1. amorphous ternary oxide containing indium and gallium in a mole ratio of 2 to 1, O atom (bonded to 4 In; 3.77 Å from the defect) (the higher in shift of 2 such) at an O vacancy with one H 4.3 Å away (charge -1; as H on metal; the missing O was bonded to 2 In and 1 Ga; the metals nearest to the vacant site are In at 1.8 Å, In at 2.0 Å, In at 2.2 Å, In at 2.3 Å and In at 3.8 Å): r²SCAN (remark: not checked against measurements; a learned potential made the glass; it may ionize in a larger cell; metals trap two of the electrons, and in HSE06 such forms are almost never as stable as charge +1; without the cell's charged background, about 0.2 eV higher per unit of positive charge; with the core hole its sign may differ) initial-state O 1s binding-energy shift (relative to its element's mean in the defect-free film) 0.07 eV, initial-state O 1s binding-energy shift (relative to the same atom without the defect) -0.09 eV
2. a free-standing (100) film of 6 cation layers cut from polar orthorhombic (Pca21) HfO2, polar axis c, with 2 NH3 taken up on each face per 25 Å² cell: HSE06 on r2SCAN+rVV10 geometries (remark: not checked against measurements; it may have no barrier to the lower form; sensitive to the arrangement of H; only metastable; the k-mesh can miss a band edge) electron affinity (from the bulk band edge, mean of both faces) -1.20 eV
3. (111) surface of TiN with a full NH overlayer where the next nitrogen layer would lie, adsorbed product of the step N-H* + ZrCl4 → N-ZrCl3* + HCl, coverage 1.08 per nm²: r2SCAN on r2SCAN+rVV10 geometries (remark: an idealized termination; the product may have lower forms) work function with the adsorbate 5.24 eV
4. alpha-quartz GeO2, Va_Ge defect, net spin 0 μB at charge -2 and 1 μB at charge -3, in a metastable form at charge -2: HSE06 (remark: a lower electronic state was found; one charge is never the lowest (negative U); an unsure charge correction; one vibration describes it poorly; from an extrapolated curve; such barriers missed their lab check, and real ones can be far lower) Marcus capture barrier (electron capture at charge -2) 0.69 eV, Marcus capture barrier (hole capture at charge -3) 0.05 eV
5. TiAl3 in I4/mmm, Os migration by the vacancy mechanism, starting from Os on Al's site and a vacancy of Al, whose lowest pair has Os moved to Ti's site: r²SCAN Bader charge of Os (in the lowest state) -3.82 e, magnetic moment of Os (in the lowest state) 0 μB, relaxation volume (in the lowest state) -8.3 Å³, shortest Os-Al distance (in the lowest state) 2.55 Å, shortest Os-Ti distance (in the lowest state) 2.70 Å
6. NbSi2 in P6222, Ti on Nb's site, rich limits set by the pure elements or spontaneous vacancies, ignoring other compounds: PBEsol on r2SCAN geometries (remark: not checked against measurements) solution energy (Nb-rich, Ti from bulk Ti) -0.09 eV, solution energy (Si-rich, Ti from bulk Ti) -2.07 eV
7. otherwise H-covered Ge(001)-2×1, reaction I* + H* → HI(g) (recombinative desorption) at neighbouring atoms of two dimers in one row (Ge-I and Ge-H), 2.56 nm² cell: r2SCAN+rVV10 (remark: not checked against measurements) reaction energy (to the separated products) 2.68 eV
8. pristine Ir(111), C atom (bonded to H and 2 C, and to Ir of the surface; one of 3 alike) of intact adsorbed HfCp(NMe2)3, coverage 0.98 per nm²: PBEsol ΔSCF on r2SCAN+rVV10 geometries (remark: its lab check passed, but had no case like this; partly dissociated, with a bond stretched by over 18%) core-level C 1s binding energy (from the Fermi level, calibrated to one measured line) 283.81 eV